First-principles data

Within PBE, the neutral C self-interstitial in TaC (tantalum carbide) (#186) (supercell of 36 atoms, under tantalum-rich conditions) is found to have a formation energy of 1.80 eV.
A neutral Sr vacancy in SrI2 (Pnma) (24-atom cell, Sr-rich) was studied in PBE, where its formation energy equals 6.89 eV.
A neutral Sb vacancy in Al3As2Sb (Imm2) (30-atom cell, from the pure elements) was studied in LAK (remark: doubtful: it includes the strain energy of another functional's geometry), where its formation energy equals 3.25 eV.
Within PBEsol, a neutral missing Al atom (next to 1 As, 1 P and 2 Sb) in Al5PAs2Sb2 (#8) (supercell size: 30 atoms, reference: pure elements) (remark: doubtful: it includes the strain energy of another functional's geometry) is found to have a formation energy of 3.01 eV.
Neutral antisite Te on the Se sublattice in Ge3SSeTe (#156) (supercell size: 24 atoms, reference: pure elements) was studied in PBEsol, where its formation energy equals 0.45 eV.
Neutral antisite Al on the Y sublattice in YAlO3 (yttrium orthoaluminate) (#74) (supercell size: 40 atoms, reference: pure elements) was studied in r2SCAN, where its formation energy equals 3.97 eV.
The neutral N self-interstitial in Al3Sc2YN6 (#5) (supercell size: 36 atoms, reference: pure elements) was studied in SevenNet-l3i5 (machine-learned potential), where its formation energy equals 0.85 eV.
Neutral antisite Si on the C sublattice (site 3 of 3) in GeSi3C3Sn (#156) (supercell size: 32 atoms, reference: pure elements) was studied in PBE (remark: doubtful: it includes the strain energy of another functional's geometry), where its formation energy equals 1.86 eV.
A neutral O vacancy (next to 2 Hf and 1 Sn) in HfSnO4 (Cmmm) (under +3% of biaxial strain in the (001) plane ({001} on the underlying tetragonal axes), 24-atom cell, from the pure elements) was studied in PBEsol, where its formation energy equals 4.85 eV.
Within optB88-vdW, a neutral missing N atom (next to 6 Sc) in AlSc3N4 (#221) (supercell size: 32 atoms, reference: pure elements) (remark: doubtful: it includes the strain energy of another functional's geometry) is found to have a formation energy of 4.86 eV.
A neutral F interstitial defect in cassiterite (tin dioxide) (supercell of 24 atoms, under tin-rich conditions) was studied in PBEsol, where its formation energy equals 1.17 eV.
Within optB86b-vdW, a neutral Pb vacancy in Pb2SSe (R-3m) (28-atom cell, from the pure elements) (remark: doubtful: it includes the strain energy of another functional's geometry) is found to have a formation energy of 2.42 eV.
Neutral antisite Al on the P sublattice in Al2PAs (#166) (supercell size: 52 atoms, reference: pure elements) was studied in r2SCAN (remark: doubtful: it includes the strain energy of another functional's geometry), where its formation energy equals 2.06 eV.
Within PBE, neutral antisite N on the C sublattice in ZrHf2CN2 (#44) (supercell size: 30 atoms, reference: pure elements) is found to have a formation energy of -1.28 eV.
Within PBEsol, a neutral missing Ga atom in Ga4Ti2Zr (#139) (supercell size: 28 atoms, reference: pure elements) is found to have a formation energy of 2.67 eV.
A neutral missing Mo atom (site 2 of 3) in Mo3WTe8 (#25) (supercell size: 24 atoms, reference: pure elements) was studied in r²SCAN+rVV10, where its formation energy equals 3.34 eV.
A neutral missing In atom in AlIn2P2Sb (#164) (supercell size: 24 atoms, reference: pure elements) was studied in SCAN (remark: doubtful: it includes the strain energy of another functional's geometry), where its formation energy equals 0.65 eV.
Within PBE+D3(BJ), a neutral missing S atom in MoNbSSe3 (#156) (supercell size: 24 atoms, reference: pure elements) is found to have a formation energy of 3.73 eV.
Within PBE, a neutral missing Ba atom in Ba2CaWO6 (barium calcium tungstate) (#87) (supercell size: 40 atoms, reference: pure elements) (remark: doubtful: it includes the strain energy of another functional's geometry) is found to have a formation energy of 8.22 eV.
A neutral missing Cu atom in L12-ordered CuAu3 (supercell of 32 atoms, under gold-rich conditions) was studied in MACE-MPA-0 (machine-learned potential), where its formation energy equals 0.33 eV.
Within MACE-MPA-0 (machine-learned potential), a neutral O interstitial defect in SnKAs (#186) (supercell size: 24 atoms, reference: pure elements) is found to have a formation energy of -2.69 eV.
A neutral missing S atom in a sheet of WS2 (tungsten disulfide) (supercell of 36 atoms, under sulfur-rich conditions) was studied in revTPSS (remark: doubtful: it includes the strain energy of another functional's geometry), where its formation energy equals 3.18 eV.
Within PBEsol, a neutral O interstitial in Nb3CP2 (R32) (24-atom cell, from the pure elements) is found to have a formation energy of -2.67 eV.
Neutral antisite Al on the Ga sublattice in Ga2AlAs3 (#119) (supercell size: 54 atoms, reference: pure elements) was studied in PBE, where its formation energy equals -0.28 eV.
Within PBE, a neutral missing C atom (site 2 of 2) in Ta2ZrC3 (#71) (supercell size: 30 atoms, reference: pure elements) is found to have a formation energy of 0.45 eV.
A neutral missing Te atom in NbWS3Te (#156) (supercell size: 24 atoms, reference: pure elements) was studied in PBE+D3(BJ), where its formation energy equals 0.72 eV.
Within PBEsol, a neutral missing Sc atom (site 1 of 2) in AlIn3Sc2N6 (#6) (supercell size: 24 atoms, reference: pure elements) (remark: doubtful) is found to have a formation energy of 8.55 eV.
A neutral missing Se atom (site 1 of 2) in gamma-indium monoselenide (supercell of 28 atoms, under selenium-rich conditions) was studied in PBE+D3(BJ), where its formation energy equals 2.23 eV.
A neutral missing Tl atom in TlCr2 (#139) (supercell of 27 atoms, under thallium-rich conditions) was studied in PBEsol, where its formation energy equals 0.68 eV.
A neutral Al vacancy in AlSb (P3m1) (under -0.75% of biaxial strain in the (0001) plane, 36-atom cell, Al-rich) was studied in r2SCAN (remark: doubtful: it includes the strain energy of another functional's geometry), where its formation energy equals 2.83 eV.
A neutral missing C atom (site 3 of 6) in C3Si2 (#160) (supercell of 40 atoms, under silicon-rich conditions) was studied in r2SCAN (remark: doubtful: it includes the strain energy of another functional's geometry), where its formation energy equals 1.49 eV.
A neutral As-on-Ga antisite in CuAu-ordered AlGaAs2 (P-4m2) (32-atom cell, from the pure elements) was studied in PBE, where its formation energy equals 1.90 eV.